First-principles data

According to r²SCAN+rVV10, bare Au(100) following chlorine adsorption, 3.0 × 10¹⁴ cm⁻² Cl added (surface area of 1.34 nm² per cell) (remark: from a provisional projection) has a mean ICOHP of the intact back bonds to Au before the modification (surface Au bonded to 1 Cl of the added atoms) of -0.71 eV and a mean ICOHP of the intact back bonds to Au after the modification (surface Au bonded to 1 Cl of the added atoms) of -0.63 eV.